Calculations on hexagonal ThAgPb [P63mc] with GGA-PBEsol yield an enthalpy of formation of -0.26 eV atom⁻¹.